Calculated properties

According to transition-state theory on rev-vdW-DF2//r²SCAN+rVV10, the reaction Ru(tmm)(CO)3 → Ru(tmm)(CO)2* + CO* (Ru(tmm)(CO)3 = tricarbonyl(trimethylenemethane)ruthenium) at a full inhibitor layer of hexafluoroacetylacetone (enol) (bound by Hhfac → C5HO2F6* + ½ H2; 2.7 per nm²), less one molecule per cell, on Cu (111), bare (1.48 nm² cell, gas at 10 Pa) (remark: not checked against measurements; the inhibitors move aside, over an unknown barrier; the product can fall back, so it assumes a further step that takes 1 s; with estimated vibrations) has a log10(net TOF / s⁻¹) at 150 °C, without competing reactions of -3.9, a log10(net TOF / s⁻¹) at 250 °C, without competing reactions of -5.7 and a log10(net TOF / s⁻¹) at 350 °C, without competing reactions of -6.9. At the transition-state theory on HSE06-D3(BJ)//r²SCAN+rVV10 level, the reaction O-H* + AlMe2(OiPr) → O-AlMe2* + iPrOH (AlMe2(OiPr) = isopropoxodimethylaluminium) at a full inhibitor layer of acetylacetone (enol) (bound by Hacac + OH* → C5H7O2* + H2O; 3.6 per nm²), less one molecule per cell, on a-Al2O3 with an OH site density of 7.2 sites/nm² (1.11 nm² cell, gas at 10 Pa) (remark: not checked against measurements; from a constrained structure, not a true saddle; one patch of a glass that a learned potential made; the slab has a lower form; with estimated vibrations) shows a log10(net TOF / s⁻¹) at 150 °C, without competing reactions of 4.3, a log10(net TOF / s⁻¹) at 250 °C, without competing reactions of 3.6 and a log10(net TOF / s⁻¹) at 350 °C, without competing reactions of 2.7. At the transition-state theory on optB88-vdW//r²SCAN+rVV10 level, the reaction O-H* + MoO2Cl2 → O-MoO2Cl* + HCl at a full inhibitor layer of (dimethylamino)trimethylsilane (bound by SiMe3(NMe2) + H* → SiC3H9* + C2H7N; 2.5 per nm²), less one molecule per cell, on α-cristobalite SiO2(101) slab terminated by single silanols at a coverage of 4.9 nm⁻² (1.63 nm² cell, gas at 10 Pa) (remark: not checked against measurements; with estimated vibrations) shows a log10(net TOF / s⁻¹) at 250 °C, without competing reactions of -0.8, a log10(net TOF / s⁻¹) at 400 °C, without competing reactions of -0.9 and a log10(net TOF / s⁻¹) at 550 °C, without competing reactions of -0.9. According to transition-state theory on optB88-vdW//r²SCAN+rVV10, the reaction MoCl5 → MoCl4* + Cl* at a full inhibitor layer of benzenethiol (bound by PhSH → C6H5* + S* + ½ H2; 2.0 per nm²), less one molecule per cell, on bare W(110) (1.48 nm² cell, gas at 10 Pa) (remark: not checked against measurements; from a constrained structure, not a true saddle; with estimated vibrations) has a log10(net TOF / s⁻¹) at 250 °C, without competing reactions of 4.1, a log10(net TOF / s⁻¹) at 400 °C, without competing reactions of 4.1 and a log10(net TOF / s⁻¹) at 550 °C, without competing reactions of 4.0. At the transition-state theory on r²SCAN+rVV10 level, the reaction Ru(tmm)(CO)3 → Ru(tmm)(CO)2* + CO* (Ru(tmm)(CO)3 = tricarbonyl(trimethylenemethane)ruthenium) at a full inhibitor layer of trichloro(propyl)silane (bound by Si(nPr)Cl3 → SiC3H7Cl* + 2 Cl*; 1.3 per nm²), less one molecule per cell, on Ru (0001), bare (1.57 nm² cell, gas at 10 Pa) (remark: not checked against measurements; the inhibitors move aside, over an unknown barrier; the product can fall back, so it assumes a further step that takes 1 s; with estimated vibrations) shows a log10(net TOF / s⁻¹) at 150 °C, without competing reactions of 1.6, a log10(net TOF / s⁻¹) at 250 °C, without competing reactions of 1.3 and a log10(net TOF / s⁻¹) at 350 °C, without competing reactions of 1.1. At the transition-state theory on rev-vdW-DF2//r²SCAN+rVV10 level, the reaction Mo(MeCp)(CO)2(NO) → Mo(MeCp)(CO)(NO)* + CO (Mo(MeCp)(CO)2(NO) = dicarbonyl(methylcyclopentadienyl)(nitrosyl)molybdenum) at a full inhibitor layer of acetic acid (bound by AcOH + NH2* → C2H3O2* + NH3; 4.3 per nm²) on amorphous Si3N4 with 4.3 NH2 and 4.3 NH per nm² (1.16 nm² cell, gas at 10 Pa) (remark: not checked against measurements; an unconfirmed saddle; its edge-sharing tetrahedra may be unusually reactive; one patch of a glass that a learned potential made; the slab has a lower form; with estimated vibrations) shows a log10(net TOF / s⁻¹) at 150 °C, without competing reactions of -26.4, a log10(net TOF / s⁻¹) at 250 °C, without competing reactions of -21.7 and a log10(net TOF / s⁻¹) at 350 °C, without competing reactions of -18.5. At the transition-state theory on HSE06-D3(BJ)//r²SCAN+rVV10 level, the reaction TiCl4 → TiCl3* + Cl* on a-HfO2 with an OH site density of 6.7 sites/nm² (1.19 nm² cell, gas at 10 Pa) (remark: r2SCAN+rVV10 missed its lab check on sticking probabilities; a lower path may exist; a proton moves first, over the path's highest saddle; includes a surface proton's move; one patch of a glass that a learned potential made; other bonds change too; the adsorbed molecule has a nearly broken bond; the product can fall back, so it assumes a further step that takes 1 s) shows a log10(net TOF / s⁻¹) at 150 °C, without competing reactions of -4.6, a log10(net TOF / s⁻¹) at 250 °C, without competing reactions of -3.7, a log10(net TOF / s⁻¹) at 350 °C, without competing reactions of -3.1 and a log10(net TOF / s⁻¹) at 450 °C, without competing reactions of -2.7. According to transition-state theory on rev-vdW-DF2//r²SCAN+rVV10, the reaction Mo(PhEt)2 → C16H19Mo* + H* (by C-H scission, on the surface's metal atoms; Mo(PhEt)2 = bis(ethylbenzene)molybdenum) at a full inhibitor layer of pyridine (bound by pyridine → C5H4N* + ½ H2; 4.5 per nm²) on bare TiN(100) slab (1.78 nm² cell, gas at 10 Pa) (remark: not checked against measurements; a structure isn't fully relaxed; its electronic state is in doubt; other bonds change too; the inhibitors move aside, over an unknown barrier; with estimated vibrations) has a log10(net TOF / s⁻¹) at 150 °C, without competing reactions of -25.4, a log10(net TOF / s⁻¹) at 250 °C, without competing reactions of -20.9 and a log10(net TOF / s⁻¹) at 350 °C, without competing reactions of -17.8. At the transition-state theory on r²SCAN+rVV10 level, the reaction Ru(EtCp)2 → Ru(EtCp)* + EtCp* (Ru(EtCp)2 = bis(ethylcyclopentadienyl)ruthenium) at a full inhibitor layer of acetic acid (bound by AcOH → C2H3O* + O* + ½ H2; 3.9 per nm²) on Mo (110), bare (1.54 nm² cell, gas at 10 Pa) (remark: not checked against measurements; a product has no bond to the surface, and might desorb; from a constrained structure, not a true saddle; its electronic state is in doubt; the product can fall back, so it assumes a further step that takes 1 s; the top may be a constrained point on the way into the layer; with estimated vibrations) shows a log10(net TOF / s⁻¹) at 150 °C, without competing reactions of -18.4, a log10(net TOF / s⁻¹) at 250 °C, without competing reactions of -15.2 and a log10(net TOF / s⁻¹) at 350 °C, without competing reactions of -14.3.